Relaxed structures from a DFT study of these cases:
- cleavage on the (101) plane of SnO2 (P42/mnm); rutile-type structure
- the (101) surface of SnO2 (P42/mnm); rutile-type structure, cut between atomic planes 1.03 Å apart, with O outermost on both sides

They can include metastable forms, forms that only their symmetry keeps from distorting, and reference structures, such as a clean host or a free molecule. Many lattices were held, and may come from another functional. Learned potentials proposed many of the starting structures, and made any amorphous part.

A slab (24 O and 12 Sn atoms), relaxed in r2SCAN with the first 8 atoms held:
36
Lattice="4.762 0 0 0 5.7387 0 0 0 27.4" pbc="T T F"
Sn 0 0.377 12.378
Sn 2.381 3.247 12.378
O 3.306 1.586 13.191
O 3.838 4.456 13.191
O 0.925 0.251 14.222
O 1.457 3.12 14.222
Sn 2.381 1.46 15.035
Sn 0 4.329 15.035
O 1.494 2.773 6.228
O 0.887 5.642 6.228
Sn 2.198 1.15 7.1
Sn 0.183 4.02 7.1
O 3.853 2.308 7.797
O 3.291 5.178 7.797
O 1.461 0.965 8.98
O 0.921 3.834 8.98
Sn 4.729 2.159 9.711
Sn 2.415 5.028 9.711
O 3.845 0.492 10.526
O 3.298 3.361 10.526
O 0.903 2.05 11.568
O 1.479 4.92 11.568
O 3.86 2.656 15.845
O 3.284 5.525 15.845
O 1.464 1.345 16.888
O 0.917 4.214 16.888
Sn 0.034 2.548 17.702
Sn 2.348 5.417 17.702
O 3.842 0.872 18.434
O 3.302 3.742 18.434
O 0.91 2.398 19.616
O 1.472 5.267 19.616
Sn 4.579 0.687 20.313
Sn 2.565 3.556 20.313
O 3.268 1.933 21.185
O 3.875 4.803 21.185
